Calculated properties

Crystal; Symmetry; Method; Shear modulus G [GPa]; Young's modulus [GPa]
La4CdGa3; Cm; DFT (r2SCAN); 19; 50
tetragonal Li₆Ba₈Mg₂NF₂₃; I4/mmm; DFT (r2SCAN); 47; 118
NaMn2V2(PO4)3; C2/c; r2SCAN+U; 40; 107
tetragonal Ac₈Pd₉Se₁₂ (actinium palladium selenide); I4̄2d; DFT (r2SCAN); 26; 69
TiSi2O6; C2/c; DFT (r2SCAN); 18; 41
rhombohedral MgScTi₂CN₃; R3m; DFT (r2SCAN); 163; 392
orthorhombic Zr₃Ge₄SbTe; Amm2; DFT (r2SCAN); 52; 121
rhombohedral CuVO₃ (copper vanadium oxide); R3c; r2SCAN+U; 36; 100